Calculated properties

Q: What does DFT (PBEsol) give for ScPdNi4 (space group F-43m)?
A: The DOS near E$_{F}$ (about ±0.4 eV) is 1.284 states/eV per atom.